First-principles data

Formula; Symmetry; Method; E_form of the lowest-energy stoichiometric antisite pair [eV]
LiMg₆GaO₈; P4/mmm, tetragonal; r²SCAN; -1.17